{"compound": "rhombohedral BaZrN2", "space_group": "R-3m", "method": "DFT-r2SCAN", "remark": "without LO-TO splitting", "top zone-centre optical mode [cm^-1]": 579}
{"compound": "tetragonal Sr2TeSe2", "space_group": "I4/mmm", "method": "MACE-MPA-0 (machine-learned potential)", "remark": "without LO-TO splitting", "top zone-centre optical mode [cm^-1]": 175}